According to r²SCAN, CdCuLaPd (R3m) (same cell size and shape as LaPdCuZn) has a N(E) within ~0.2 eV of E$_{F}$ of 0.548 states/eV per atom and a mean Fermi speed of 5.336 10⁵ m/s.
Experimentally, HgSe (F-43m) has a band gap of 0.0 eV (zero-gap material). At the HSE12 level, rock-salt mercury selenide (initially in the B1 phase) shows a calculated electronic band gap of 0.00 eV.
At the vdW-DF3-opt2 level, palladium monogermanide (Cmcm) (same cell size and shape as PdSb) shows a calculated electronic band gap of 0.00 eV.
According to MACE-MPA-0 (machine-learned potential), Cd$_{3}$Dy (Fm$\bar{3}$m) (remark: not the ground state) has a lowest ω$_{opt}$(Γ) (< 0 if imaginary) of 88.12 1/cm.
According to PET-OMAD-S (machine-learned potential), P$_{2}$ScTi (P4/mmm) has a VRH shear modulus G of 67.68 GPa, a Young's modulus E in the Hill approximation of 169.9 GPa, an elastic tensor component C$_{11}$ of 201.2 GPa, an elastic tensor component C$_{12}$ of 116.4 GPa, an elastic tensor component C$_{13}$ of 27.99 GPa and an elastic tensor component C$_{33}$ of 293.0 GPa.
At the GGA-PBEsol level, CuF$_{4}$Sr (I4$_{1}$/a) shows a formation enthalpy of -2.63 eV atom⁻¹.
According to DFT-LDA, Hg$_{3}$PbSTe$_{3}$ (R3m) has a formation enthalpy of -0.12 eV atom⁻¹.
At the GGA-PBEsol level, GaNi$_{2}$Ti (P4/mmm) ((001) in-plane biaxial strain of -1.6%) shows a N(E) within ~0.2 eV of E$_{F}$ of 0.809 states/eV per atom, a mean Fermi speed of 2.994 10⁵ m/s, a strain-induced change in total energy of 4.598 meV atom⁻¹ and a mean in-plane normal stress in the tension-positive convention of -3.190 GPa.